Simulation summary

We ran r²SCAN+rVV10 on Ge(111)–H (one H per surface Ge) after uptake of 2.4 O per nm² (simulation cell with a 1.25 nm² cross-section parallel to the surface) (remark: from a provisional projection) and found that its ICOHP_avg,before of retained Ge–Ge back bonds for surface Ge that ends up bonded to 1 added O is -5.29 eV and its ⟨ICOHP⟩ of intact Ge–Ge backbonds, after modification, surface Ge with 1 added O is -5.34 eV.